Calculated properties

Task: estimate the transition-state theory on rev-vdW-DF2//r²SCAN+rVV10 result for the reaction MoO2Cl2 → MoO2Cl* + Cl* at a full inhibitor layer of aniline (bound by aniline → C6H6N* + ½ H2; 3.9 per nm²), less one molecule per cell, on uncovered cubic TaN(100) in a distorted form (in-plane cell area 1.54 nm², pressure of the gas 10 Pa) (remark: not checked against measurements; from a constrained structure, not a true saddle; its electronic state is in doubt; the ideal slab's distortion is peculiar to this cell; with estimated vibrations).
Answer: Arrhenius activation energy referenced to the adsorbed state at 400 °C 0.76 eV, base-10 logarithm of the unimolecular rate constant from the adsorbed state in s⁻¹ at 400 °C 7.5, common logarithm of the rate coefficient for the reverse process (per second) at 400 °C 1.4 and log10 of the fraction of impinging molecules that react at 400 °C 0.0

Task: estimate the transition-state theory on r²SCAN+rVV10 result for the reaction [C6H6N]* + TiI4 → I* + [C6H6N]TiI3* at a full inhibitor layer of aniline (bound by aniline → C6H6N* + ½ H2; 4.5 per nm²) on bare TiN(100) surface (in-plane cell area 1.78 nm², pressure of the gas 10 Pa) (remark: not checked against measurements; a higher saddle may lie on the way; from a constrained structure, not a true saddle; with estimated vibrations).
Answer: Arrhenius activation energy referenced to the adsorbed state at 400 °C 2.14 eV, lg(A/s⁻¹) for the forward reaction of the adsorbed reactant, T = 400 °C 12.3, base-10 logarithm of the unimolecular rate constant from the adsorbed state in s⁻¹ at 400 °C -3.7 and lg(rf / s⁻¹) per site, reverse reaction excluded, T = 400 °C -14.3

Task: estimate the transition-state theory on rev-vdW-DF2//r²SCAN+rVV10 result for the reaction Hf(NEtMe)4 → HfC12H32N4(H)* (in which the surface's O-H bond parts, with what it took from the surface in brackets; Hf(NEtMe)4 = tetrakis(ethylmethylamido)hafnium) at a full inhibitor layer of trimethoxy(propyl)silane (bound by Si(nPr)(OMe)3 + H* → SiC5H13O2* + CH4O; 2.5 per nm²), less one molecule per cell, on OH-terminated amorphous HfO2 (6.7 OH nm⁻²) (in-plane cell area 1.19 nm², pressure of the gas 10 Pa) (remark: not checked against measurements; crowded by its periodic images; one patch of a glass that a learned potential made; with estimated vibrations).
Answer: Arrhenius activation energy referenced to the adsorbed state at 250 °C 0.51 eV and lg(rf / s⁻¹) per site, reverse reaction excluded, T = 250 °C -2.9

Task: estimate the transition-state theory on r²SCAN+rVV10 result for the reaction Ru(EtCp)2 → C14H17Ru* + H* (by C-H scission; Ru(EtCp)2 = bis(ethylcyclopentadienyl)ruthenium) at a full inhibitor layer of isopropanol (bound by iPrOH → C3H7O* + ½ H2; 3.4 per nm²) on bare Cu(111) surface (in-plane cell area 1.48 nm², pressure of the gas 10 Pa) (remark: not checked against measurements; the inhibitors move aside, over an unknown barrier; with estimated vibrations).
Answer: Arrhenius activation energy referenced to the adsorbed state at 250 °C 1.73 eV, lg(A/s⁻¹) for the forward reaction of the adsorbed reactant, T = 250 °C 13.9, base-10 logarithm of the unimolecular rate constant from the adsorbed state in s⁻¹ at 250 °C -2.8, common logarithm of the rate coefficient for the reverse process (per second) at 250 °C 6.5 and log10 of the fraction of impinging molecules that react at 250 °C -16.1

Task: estimate the transition-state theory on r²SCAN+rVV10 result for the reaction CH3S* + H2 → MeSH + H* at a full inhibitor layer of methanethiol (bound by MeSH → CH3S* + ½ H2; 6.3 per nm²) on bare Ru(0001) (1.57 nm² cell, gas at 10 Pa) (remark: this method missed its lab check on layers' densities and losses).
Answer: Arrhenius activation energy referenced to the adsorbed state at 250 °C 0.65 eV, lg(A/s⁻¹) for the forward reaction of the adsorbed reactant, T = 250 °C 12.7, base-10 logarithm of the unimolecular rate constant from the adsorbed state in s⁻¹ at 250 °C 6.4, common logarithm of the rate coefficient for the reverse process (per second) at 250 °C 11.3, Arrhenius activation energy for desorption of the gaseous product at 250 °C 1.01 eV and log10 of the pre-exponential factor for product desorption in s⁻¹ at 250 °C 17.2

Task: estimate the transition-state theory on rev-vdW-DF2//r²SCAN+rVV10 result for the reaction HfCp(NMe2)3 → C11H22HfN3* + H* (by C-H scission; HfCp(NMe2)3 = (cyclopentadienyl)tris(dimethylamido)hafnium) at a full inhibitor layer of 1-octanethiol (bound by OctSH → C8H17S* + ½ H2; 6.1 per nm²), less one molecule per cell, on bare W(110) surface (in-plane cell area 1.48 nm², pressure of the gas 10 Pa) (remark: not checked against measurements; from a constrained structure, not a true saddle; with estimated vibrations).
Answer: Arrhenius activation energy referenced to the adsorbed state at 250 °C 5.12 eV, base-10 logarithm of the unimolecular rate constant from the adsorbed state in s⁻¹ at 250 °C -41.1 and log10 of the fraction of impinging molecules that react at 250 °C -56.2

Q: What does transition-state theory on HSE06-D3(BJ)//r²SCAN+rVV10 give for the reaction Ru(acac)2(CO)2 → RuC12H14O6* (in which the surface's O-H bond parts; Ru(acac)2(CO)2 = bis(acetylacetonato)dicarbonylruthenium) on wz-CoO(0001) with 5.7 bridging OH nm⁻², as a model of the native oxide on cobalt (in-plane cell area 1.40 nm², pressure of the gas 10 Pa) (remark: r2SCAN+rVV10 missed its lab check on sticking probabilities; a lower, reacted state exists)?
A: The Arrhenius activation energy referenced to the adsorbed state at 250 °C is 1.01 eV, the base-10 logarithm of the unimolecular rate constant from the adsorbed state in s⁻¹ at 250 °C is 2.1, the common logarithm of the rate coefficient for the reverse process (per second) at 250 °C is -1.8 and the lg(rf / s⁻¹) per site, reverse reaction excluded, T = 250 °C is -3.6.

Task: estimate the transition-state theory on rev-vdW-DF2//r²SCAN+rVV10 result for the reaction MoCl5 → MoCl4* + Cl* at a full inhibitor layer of butylphosphonic acid (bound by BuPO3H2 → PC4H10O3* + ½ H2; 4.8 per nm²), less one molecule per cell, on bare Pt(111) surface (in-plane cell area 1.67 nm², pressure of the gas 10 Pa) (remark: not checked against measurements; the reference layer relaxed to a lower form; with estimated vibrations).
Answer: Arrhenius activation energy referenced to the adsorbed state at 400 °C 0.72 eV, base-10 logarithm of the unimolecular rate constant from the adsorbed state in s⁻¹ at 400 °C 7.8, common logarithm of the rate coefficient for the reverse process (per second) at 400 °C 6.6 and lg(rf / s⁻¹) per site, reverse reaction excluded, T = 400 °C 3.2

Q: What does transition-state theory on rev-vdW-DF2//r²SCAN+rVV10 give for the reaction O-H* + Ru(tmm)(CO)3 → O-Ru(CO)3(tmm·H)* (Ru(tmm)(CO)3 = tricarbonyl(trimethylenemethane)ruthenium) at a full inhibitor layer of aniline (bound by aniline + OH* → C6H6N* + H2O; 4.3 per nm²), less one molecule per cell, on OH-terminated amorphous InGaZnO4 (6.9 OH nm⁻²) (in-plane cell area 1.16 nm², pressure of the gas 10 Pa) (remark: not checked against measurements; one patch of a glass that a learned potential made; the slab has a lower form; with estimated vibrations)?
A: The Arrhenius activation energy referenced to the adsorbed state at 250 °C is 2.04 eV, the base-10 logarithm of the unimolecular rate constant from the adsorbed state in s⁻¹ at 250 °C is -6.7 and the lg(rf / s⁻¹) per site, reverse reaction excluded, T = 250 °C is -15.7.

Q: What does transition-state theory on optB88-vdW//r²SCAN+rVV10 give for the reaction O-H* + MoO2Cl2 → O-MoO2Cl* + HCl at a full inhibitor layer of acetylacetone (enol) (bound by Hacac + OH* → C5H7O2* + H2O; 3.6 per nm²), less one molecule per cell, on OH-terminated amorphous Al2O3 (7.2 OH nm⁻²) (in-plane cell area 1.11 nm², pressure of the gas 10 Pa) (remark: not checked against measurements; from a constrained structure, not a true saddle; one patch of a glass that a learned potential made; the slab has a lower form; the top may be a constrained point on the way into the layer; with estimated vibrations)?
A: The Arrhenius activation energy referenced to the adsorbed state at 400 °C is 0.21 eV.

Q: What does transition-state theory on optB88-vdW//r²SCAN+rVV10 give for the reaction [C6H5N]H* + Hf(NMe2)4 → [C6H5N]Hf(NMe2)3* + HNMe2 (Hf(NMe2)4 = tetrakis(dimethylamido)hafnium) at a full inhibitor layer of aniline (bound by aniline + OH* → C6H6N* + H2O; 3.3 per nm²) on (0001)-oriented hexagonal La2O3 with a hydroxyl-terminated surface carrying 10.0 OH sites per nm² (in-plane cell area 1.20 nm², pressure of the gas 10 Pa) (remark: not checked against measurements; a higher saddle may lie on the way; an unconfirmed saddle; other bonds change too; the slab has a lower form; the surface has many forms, and lower ones may exist; the true top may be higher; with estimated vibrations)?
A: The Arrhenius activation energy referenced to the adsorbed state at 250 °C is 1.59 eV, the base-10 logarithm of the unimolecular rate constant from the adsorbed state in s⁻¹ at 250 °C is -4.8 and the log10 of the fraction of impinging molecules that react at 250 °C is -18.0.

Q: What does transition-state theory on rev-vdW-DF2//r²SCAN+rVV10 give for the reaction Ru(acac)2(CO)2 → Ru(acac)2(CO)* + CO (Ru(acac)2(CO)2 = bis(acetylacetonato)dicarbonylruthenium) on amorphous TiO2 with 4.1 OH per nm² (1.46 nm² cell, gas at 10 Pa) (remark: this method missed its lab check on sticking probabilities; a lower, reacted state exists; one patch of a glass that a learned potential made; with estimated vibrations)?
A: The Arrhenius activation energy referenced to the adsorbed state at 250 °C is 1.69 eV, the base-10 logarithm of the unimolecular rate constant from the adsorbed state in s⁻¹ at 250 °C is -3.0, the common logarithm of the rate coefficient for the reverse process (per second) at 250 °C is 5.5 and the log10 of the fraction of impinging molecules that react at 250 °C is -14.3.

Q: What does transition-state theory on optB88-vdW//r²SCAN+rVV10 give for the reaction C4H11O2Si* + H2O → C4H12O3Si + H* at a full inhibitor layer of butyltrihydroxysilane (bound by Si(nBu)(OH)3 + H* → SiC4H11O2* + H2O; 2.8 per nm²) on OH-terminated amorphous SiO2 (4.1 OH nm⁻²) (in-plane cell area 1.45 nm², pressure of the gas 10 Pa) (remark: r2SCAN+rVV10 missed its lab check on layers' densities and losses; one patch of a glass that a learned potential made; the slab has a lower form)?
A: The Arrhenius activation energy referenced to the adsorbed state at 250 °C is 1.69 eV, the base-10 logarithm of the unimolecular rate constant from the adsorbed state in s⁻¹ at 250 °C is -4.9, the common logarithm of the rate coefficient for the reverse process (per second) at 250 °C is 1.6, the Arrhenius activation energy for desorption of the gaseous product at 250 °C is 1.43 eV, the log10 k_des (k_des in s⁻¹) for the gaseous product at 250 °C is 6.1 and the log10 of the fraction of impinging molecules that react at 250 °C is -13.4.

Q: What does transition-state theory on optB88-vdW//r²SCAN+rVV10 give for the reaction CoCp(CO)2 → C7H4CoO2* + H* (by C-H scission; CoCp(CO)2 = dicarbonyl(cyclopentadienyl)cobalt) on bare Mo(110) surface (in-plane cell area 1.12 nm², pressure of the gas 10 Pa) (remark: r2SCAN+rVV10 missed its lab check on sticking probabilities; a structure isn't fully relaxed; the adsorbed molecule has a nearly broken bond; with estimated vibrations)?
A: The Arrhenius activation energy referenced to the adsorbed state at 250 °C is 0.73 eV and the base-10 logarithm of the unimolecular rate constant from the adsorbed state in s⁻¹ at 250 °C is 6.3.

Task: estimate the transition-state theory on rev-vdW-DF2//r²SCAN+rVV10 result for the reaction O-H* + MoO2(acac)2 → O-MoO2(acac)* + Hacac (MoO2(acac)2 = bis(acetylacetonato)dioxomolybdenum) on hydroxylated m-ZrO2(-111), bridging OH coverage 4.5 nm⁻² (in-plane cell area 1.33 nm², pressure of the gas 10 Pa) (remark: this method missed its lab check on sticking probabilities; includes a rearrangement of the surface; with estimated vibrations).
Answer: Arrhenius activation energy referenced to the adsorbed state at 250 °C 0.80 eV and base-10 logarithm of the unimolecular rate constant from the adsorbed state in s⁻¹ at 250 °C 6.6

Q: What does transition-state theory on optB88-vdW//r²SCAN+rVV10 give for the reaction Hf(NMe2)4 → Hf(NMe2)3* + NMe2* (Hf(NMe2)4 = tetrakis(dimethylamido)hafnium) at a full inhibitor layer of aniline (bound by aniline → C6H6N* + H*; 3.6 per nm²) on bare Si-Co-Si-terminated CoSi2(111) surface (in-plane cell area 1.10 nm², pressure of the gas 10 Pa) (remark: not checked against measurements; a surface atom is drawn up, over an unknown barrier; from a constrained structure, not a true saddle; with estimated vibrations)?
A: The Arrhenius activation energy referenced to the adsorbed state at 250 °C is 3.77 eV, the base-10 logarithm of the unimolecular rate constant from the adsorbed state in s⁻¹ at 250 °C is -28.9 and the log10 of the fraction of impinging molecules that react at 250 °C is -39.4.

Q: What does transition-state theory on optB88-vdW//r²SCAN+rVV10 give for the reaction O-H* + MoCl5 → O-MoCl4* + HCl at a full inhibitor layer of 3-hexyne (bound by hexyne + H* → C6H11*; 2.7 per nm²), less one molecule per cell, on amorphous WO3 with 4.1 OH per nm² (a model of tungsten's native oxide) (1.46 nm² cell, gas at 10 Pa) (remark: not checked against measurements; from a constrained structure, not a true saddle; one patch of a glass that a learned potential made; the products lie above the transition state; with estimated vibrations)?
A: The Arrhenius activation energy referenced to the adsorbed state at 400 °C is 0.95 eV, the base-10 logarithm of the unimolecular rate constant from the adsorbed state in s⁻¹ at 400 °C is 6.9 and the log10 of the fraction of impinging molecules that react at 400 °C is -4.1.

Task: estimate the transition-state theory on r²SCAN+rVV10 result for the reaction O-H* + MoO2Cl2 → O-MoO2Cl* + HCl at a full inhibitor layer of (dimethylamino)trimethylsilane (bound by SiMe3(NMe2) + H* → SiC3H9* + C2H7N; 3.3 per nm²), less one molecule per cell, on Si0.5Ge0.5(100) terminated with OH on the Si atom and H on the Ge atom of every dimer, on alternate sides of the row (in-plane cell area 1.22 nm², pressure of the gas 10 Pa) (remark: not checked against measurements; one random arrangement of the alloy; with estimated vibrations).
Answer: Arrhenius activation energy referenced to the adsorbed state at 400 °C 0.72 eV, lg(A/s⁻¹) for the forward reaction of the adsorbed reactant, T = 400 °C 13.2, base-10 logarithm of the unimolecular rate constant from the adsorbed state in s⁻¹ at 400 °C 7.8, common logarithm of the rate coefficient for the reverse process (per second) at 400 °C 10.8 and log10 of the fraction of impinging molecules that react at 400 °C -3.9

Task: estimate the transition-state theory on optB88-vdW//r²SCAN+rVV10 result for the reaction [C4H9O3P]H* + Ru(EtCp)2 → [C4H9O3P]Ru(EtCp)* + EtCpH (Ru(EtCp)2 = bis(ethylcyclopentadienyl)ruthenium) at a full inhibitor layer of butylphosphonic acid (bound by BuPO3H2 + OH* → PC4H10O3* + H2O; 3.8 per nm²), less one molecule per cell, on disordered RuO2 layer on Ru(0001), with 3.8 OH per nm² (a model of ruthenium's native oxide) (1.57 nm² cell, gas at 10 Pa) (remark: not checked against measurements; from a constrained structure, not a true saddle; its electronic state is in doubt; one patch of a glass that a learned potential made; the reference layer relaxed to a lower form; with estimated vibrations).
Answer: Arrhenius activation energy referenced to the adsorbed state at 250 °C 2.12 eV, base-10 logarithm of the unimolecular rate constant from the adsorbed state in s⁻¹ at 250 °C -6.9, common logarithm of the rate coefficient for the reverse process (per second) at 250 °C 3.7 and log10 of the fraction of impinging molecules that react at 250 °C -14.2

Task: estimate the transition-state theory on optB88-vdW//r²SCAN+rVV10 result for the reaction RuCp2 → C10H9Ru* + H* (by C-H scission; RuCp2 = bis(cyclopentadienyl)ruthenium) on bare W-terminated (0001) surface of WC (in-plane cell area 0.88 nm², pressure of the gas 10 Pa) (remark: r2SCAN+rVV10 missed its lab check on sticking probabilities; a lower, reacted state exists; the adsorbed molecule has a nearly broken bond; the saddle may be that of another motion).
Answer: Arrhenius activation energy referenced to the adsorbed state at 250 °C 0.38 eV and base-10 logarithm of the unimolecular rate constant from the adsorbed state in s⁻¹ at 250 °C 9.3